Calculated properties

Crystal & Symmetry & Theory & Result \\
\hline
GeMoO₆Zr & P4₂nm & r2SCAN+U & first-order pressure coefficient of the electronic gap 0.8 meV/GPa; calculated dE_g/d ln V -0.19 eV; calculated volume deformation potential of the minimum direct band gap -0.28 eV; d ln M/d ln V 0.24; bulk modulus (K) 235 GPa \\
Li₂O₃Se & P1̄ & r2SCAN+rVV10 & first-order pressure coefficient of the electronic gap -64.0 meV/GPa; calculated dE_g/d ln V 1.58 eV; calculated volume deformation potential of the minimum direct band gap 0.68 eV; bulk modulus (K) 24.6 GPa \\